DFT results

Ta5Nb2MoC8 (C2/m) | r2SCAN | density of states within about 0.4 eV of the Fermi level 0.321 states/eV per atom
Sn5Sr3 (Cmcm), Ga-on-Sn substitution (11-fold site), 1/20 substitution | r²SCAN+SOC | density of states within about 0.4 eV of the Fermi level 0.384 states/eV per atom
IrTiSi (Pnma), Hf-on-Ti substitution, 25% Hf doping | HSE06 | density of states within about 0.4 eV of the Fermi level 0.440 states/eV per atom
Sn7Ru2La3 (P2/m) | BEEF-vdW | density of states within about 0.4 eV of the Fermi level 0.669 states/eV per atom
NbPtS4 (P-3m1), Sb substituting for S (next to 3 Nb), 1 in 16 | rVV10 | density of states within about 0.4 eV of the Fermi level 0.359 states/eV per atom
Sc4Si3 (I-43d), Ge-on-Si substitution, 1/12 substitution | rev-vdW-DF2 | density of states within about 0.4 eV of the Fermi level 0.530 states/eV per atom
NiRu3La2 (R-3m), neutral Ru-on-La antisite, 24-site supercell | LDA | density of states within about 0.4 eV of the Fermi level 1.156 states/eV per atom
YCu6O8 (Fm-3m), B substituting for O, 1 in 32 | r²SCAN+D3(BJ) | density of states within about 0.4 eV of the Fermi level 0.468 states/eV per atom
ZnAgZr4 (P4/mmm), neutral Zn-on-Ag antisite, 24-site supercell | BEEF-vdW | density of states within about 0.4 eV of the Fermi level 0.884 states/eV per atom
Ru5Mo (P-6m2), Ni-on-Ru substitution (site 4 of 6), 10% Ni doping | PBEsol | density of states within about 0.4 eV of the Fermi level 0.950 states/eV per atom
Cu2PtRh (P4/mmm), neutral missing Cu atom, 32-site supercell | HSE06 | density of states within about 0.4 eV of the Fermi level 0.933 states/eV per atom
Cu2SrAsSb (P4/nmm) | PBEsol | density of states within about 0.4 eV of the Fermi level 0.340 states/eV per atom
BiIn2Ni8 (P4/mmm) | BEEF-vdW | density of states within about 0.4 eV of the Fermi level 1.002 states/eV per atom
B20 AlPt (P213) | r²SCAN+SOC (remark: doubtful) | density of states within about 0.4 eV of the Fermi level 0.185 states/eV per atom
Ga2In2STe5 (Cm) | PBEsol | density of states within about 0.4 eV of the Fermi level 0.102 states/eV per atom
MoW2Ta (Pmmm), neutral missing W atom (next to 4 Mo and 4 W), 32-site supercell | r2SCAN | density of states within about 0.4 eV of the Fermi level 0.567 states/eV per atom